Simulation summary

At the r²SCAN level, an O atom (bonded to 2 In, 1 Ga and 1 Zn; 3.60 Å from the defect) at an O vacancy holding two H (charge +2; as one H on metal and a hydroxyl; the missing O was bonded to 2 In and 1 Ga; nearest metals Ga at 1.8 Å, In at 2.1 Å, In at 3.0 Å, Ga at 3.7 Å and Ga at 3.7 Å) in glassy InGaZnO₄ (remark: not checked against measurements; a learned potential made the glass; without the cell's charged background, about 0.2 eV higher per unit of positive charge; with the core hole its sign may differ) shows an initial-state ΔBE(O 1s) vs. the O mean in the defect-free film of 0.50 eV and an initial-state oxygen 1s core-electron binding energy minus that of the same atom without the defect of 0.12 eV.